Simulation summary

When Pb<sub>2</sub>SnTiO<sub>6</sub> (space group P4mm) is calculated with WC, the calculated smallest direct gap is 2.174 eV.

When Ga<sub>2</sub>AlSb<sub>3</sub> (space group I-4m2) is calculated with GLLB-SC, the calculated smallest direct gap is 0.854 eV.

When selenium disulfide (space group C2) (at 4 gigapascals) is calculated with HSE06@PBE, the calculated smallest direct gap is 1.673 eV.

We ran PBE on ordered WS<sub>1.5</sub>Se<sub>0.5</sub> (space group P3m1) (+1% biaxial strain parallel to (0001), zero out-of-plane strain) and found that its calculated smallest direct gap is 1.320 eV.

When MgBi2SnO6 (space group Cm) (on the lattice of MnBi2SnO6) is calculated with HSE06, the calculated smallest direct gap is 4.163 eV.

When ordered Mg<sub>0.25</sub>Cd<sub>0.25</sub>Zn<sub>0.5</sub>Te (space group Pm) is calculated with rSCAN, the calculated smallest direct gap is 1.566 eV.

When ordered Mg<sub>0.5</sub>Zn<sub>0.5</sub>Cl<sub>2</sub> (space group P2/m) is calculated with PBE+D3(BJ), the calculated smallest direct gap is 4.271 eV.

When Ga<sub>5</sub>AlN<sub>6</sub> (space group Cm) ((001) biaxial strain, ε = -1.2%) is calculated with PBE, the calculated smallest direct gap is 2.435 eV.

We ran PBE on InVC<sub>2</sub> (space group P6<sub>3</sub>mc) and found that its calculated smallest direct gap is 1.322 eV.

We ran GW (G₀W₀@PBE) on 4H-tin(IV) sulfide and found that its calculated smallest direct gap is 2.260 eV. In experiments on SnS2 (CdI2 type, P-3m1), the smallest direct gap is 2.88 eV (single crystal, forbidden direct transitions, optical absorption).

When wurtzite Si<sub>0.5</sub>Ge<sub>0.5</sub> is calculated with r²SCAN, the calculated smallest direct gap is 0.791 eV.

When YScAlN<sub>3</sub> (space group Pmmm) is calculated with PBE, the calculated smallest direct gap is 0.553 eV.

When KYSn<sub>2</sub>O<sub>6</sub> (space group Amm2) (at 2.5 gigapascals) is calculated with r²SCAN, the calculated smallest direct gap is 3.251 eV.

We ran HSEsol on YSc<sub>2</sub>InN<sub>4</sub> (space group I4/mmm) and found that its calculated smallest direct gap is 1.707 eV.

When KLaSn<sub>2</sub>O<sub>6</sub> (space group P4/mmm) ((001) biaxial strain, ε = +1%) is calculated with PBEsol, the calculated smallest direct gap is 1.885 eV.

We ran LDA on PbLaAlO<sub>4</sub> (space group I4mm) and found that its calculated smallest direct gap is 2.355 eV.

We ran HSE06@PBE on ordered Mg<sub>0.75</sub>Zn<sub>0.25</sub>S (space group C2/m) (+2.4% biaxial strain parallel to (010), zero out-of-plane strain) and found that its calculated smallest direct gap is 2.861 eV.

When InNO4 (space group P3221) is calculated with LDA, the calculated smallest direct gap is 1.773 eV.

We ran GW (G₀W₀@PBE) on MgZnS2 (space group P-4m2) and found that its calculated smallest direct gap is 4.019 eV.

When Ba3SrNb2O9 (space group P-3m1) is calculated with PBEsol, the calculated smallest direct gap is 3.093 eV.

When titanium orthosilicate (space group F-43m) (at 6 gigapascals) is calculated with PBE0, the calculated smallest direct gap is 7.113 eV.

We ran GW (G₀W₀@PBEsol) on Hf2Sn2SeS7 (space group P1) (+1.5% biaxial strain in the (001) plane) (remark: doubtful: the step to a band edge, which was taken from another method's bands, may not hold here) and found that its calculated smallest direct gap is 0.507 eV.

We ran HSE06 on LaIn<sub>2</sub>N<sub>3</sub> (space group P-3m1) and found that its calculated smallest direct gap is 1.840 eV.

When KSrI<sub>3</sub> (space group Pm-3m) (at 1.5 gigapascals) is calculated with TASK, the calculated smallest direct gap is 6.189 eV.

When ordered ZnSn<sub>0.5</sub>Ge<sub>0.5</sub>O<sub>3</sub> (space group R3) (at 8 gigapascals) is calculated with PBE, the calculated smallest direct gap is 2.040 eV.

We ran PBE on ordered Ge<sub>0.2</sub>Si<sub>0.8</sub>C (space group R3m) and found that its calculated smallest direct gap is 3.091 eV.

We ran HSE06 on ordered SnZr<sub>0.5</sub>Ti<sub>0.5</sub>O<sub>3</sub> (space group Fm-3m) and found that its calculated smallest direct gap is 2.693 eV.

We ran r²SCAN on AgCu<sub>3</sub>O<sub>2</sub> (space group R-3m) (at 16 gigapascals) and found that its calculated smallest direct gap is 1.093 eV.

When Pb2HfZrO6 (space group I4mm) (at 5 GPa) is calculated with optB88-vdW, the calculated smallest direct gap is 2.648 eV.

When ZrSn<sub>2</sub>S<sub>6</sub> (space group C2/m) is calculated with PBEsol, the calculated smallest direct gap is 0.817 eV.

When HgZnSnSe<sub>2</sub>S<sub>2</sub> (space group C2) is calculated with HSE06@PBE, the calculated smallest direct gap is 1.753 eV.

When ordered Cd<sub>0.5</sub>Zn<sub>0.5</sub>O (space group Pmc2<sub>1</sub>) is calculated with B3LYP, the calculated smallest direct gap is 1.914 eV.